Task: estimate the rev-vdW-DF2 result for the band of the C-H stretch of CH bonded to two C and Hf (4 modes per cell) at the reacting site after the step O-H* + Hf(MeCp)2Me(OMe) → O-Hf(MeCp)Me(OMe)* + MeCpH on α-cristobalite SiO2(101) with 4.9 single silanols per nm² (1.6 nm² cell) (remark: such values missed their lab check in r2SCAN+rVV10; the product may have lower forms).
Answer: intensity-weighted band centre (harmonic) 3126 cm⁻¹